First-principles data

Formula, Space group, Case, Theory, Remark, Result
HgZn3S4, P3m1, -1% biaxial strain in the (0001) plane, GGA-PBEsol, -, lowest Γ-point phonon frequency excluding acoustic modes (imaginary reported as negative) 29.19 cm-1
SnCuPAs, I2₁2₁2₁, -, PET-OMat-S (machine-learned potential), -, ΔHf -0.02 eV per atom
GaTi₈C₄, I4/m, -, PET-OMAD-S (machine-learned potential), -, lowest Γ-point phonon frequency excluding acoustic modes (imaginary reported as negative) 22.33 cm-1
BiLi₃O₄, P2/c, -, WC, doubtful: it includes the strain energy of another functional's geometry, ΔHf -1.55 eV per atom
Nb₂CSe₂, R3̄m, -, LDA, "doubtful: the average over energy may be far from the value at the Fermi level itself, and can even change the other way", electronic DOS in a window of about ±0.2 eV centered on the Fermi energy 0.230 states/eV per atom
RuV₇, I4/mmm, -1.5% uniaxial strain along [001], r2SCAN+rVV10, -, volume per atom 13.0 Å3/atom
Sr₄PbO₅, C2/m, -, PBEsol+D3, doubtful: it includes the strain energy of another functional's geometry, ΔHf -2.70 eV per atom
HfVCrN₃, P3m1, -, SOGGA11, -, volume per atom 9.8 Å3/atom
AlCr₄N₃, P6₃/mmc, -, PBEsol+DMFT, -, long-time d-shell moment in the paramagnet (maximum over sites) 2.763 μ_B; highest instantaneous on-site magnetic moment of the d electrons 3.027 μ_B
Ge2H6O2S, Cmcm, -0.75% uniaxial strain along [010], G0W0+BSE, -, exciton binding energy (lowest direct state) 1.173 eV; optical gap (lowest bright exciton) 4.603 eV; n(589 nm) with excitonic effects 1.773
Ag₃CuSi₂Se₆, P1, -, GGA-PBEsol, -, volume per atom 23.0 Å3/atom
La₂SrSe₂F₄, I4/mmm, -, GGA-PBEsol, -, Debye temperature from elastic constants 340.0 K
Ti₂ZrPb₃O₉, P4/mmm, at 1.5 GPa, r²SCAN, -, theoretical minimum direct energy gap 1.991 eV
W₂TaN₃, R32, on the lattice of TaV2N3, PET-MAD-S 1.6 (machine-learned potential), -, C44 239.6 GPa; ν (Hill average) 0.307; longitudinal wave speed cL in a polycrystal 7.001 km s⁻¹; transverse wave speed cT in a polycrystalline solid 3.691 km s⁻¹; Debye temperature from elastic constants 582.6 K
MgHg₂STe₂, I4̄m2, -, PET-MAD-S 1.6 (machine-learned potential), without LO-TO splitting, highest-frequency Γ mode without LO–TO splitting 275 cm-1
AlMnLa, Imma, -, GGA-PBEsol, -, net magnetic moment μ 0.00 Bohr magnetons per atom
NiAs-type SnIr, -, at 12 GPa, HSE, -, electronic DOS in a window of about ±0.2 eV centered on the Fermi energy 0.265 states/eV per atom; mean Fermi speed 10.88 10⁵ m/s
CaAg2Se4, I41/a, -, LAK, -, electronic DOS in a window of about ±0.4 eV centered on the Fermi energy 0.237 states/eV per atom
Y2TiPd6, P6/mmm, -, GGA-PBEsol, without LO-TO splitting, highest-frequency Γ mode without LO–TO splitting 244 cm-1
C15 Ni₂Lu, -, -, r²SCAN, -, bulk modulus K 143 GPa
Ir₃FeZr₄, I4/mmm, -, GGA-PBEsol, -, theoretical E_gap 0.00 eV
SiBi₄Se₇, P3̄m1, -, HSE, -, theoretical E_gap 0.79 eV
Ac2Lu4O8IBr, I4/mmm, -, HSE, -, theoretical minimum direct energy gap 3.081 eV
Mo₅VTa₂, I4/mmm, -, MS-PBEl, -, ΔHf -0.15 eV per atom